First-principles data

| crystal | space group | case | method | remark | principal ¹³C hyperfine value (smallest in size) [MHz] | principal ¹³C hyperfine value (middle in size) [MHz] | principal ¹³C hyperfine value (largest in size) [MHz] | core-polarization part of the isotropic ¹³C hyperfine coupling [MHz] |
|---|---|---|---|---|---|---|---|---|
| 4H-SiC | P63mc | Mg on Si's site next to Mg on Si's site, 4H polytype, charge 0, spin 2, on the hexagonal site of Si and the quasi-cubic site of Si, about C1 symmetry, nucleus: C with 3 Si at 1.84 to 1.85 Å and 1 Mg at 2.11 Å, 3.25 Å from the atom with the most spin | HSE06 | a state with opposed spins is lower; the ground state is unsure | 3.48 | 3.61 | 22.4 | -7.92 |
| C | Fd-3m | Al on C's site next to interstitial C, charge -2, spin 1/2, about Cs symmetry, nucleus: C with 4 C at 1.44 to 1.58 Å, 2.22 Å from the atom with the most spin, mean of 2 alike | HSE06 | - | 63.1 | 64.2 | 79.6 | -3.70 |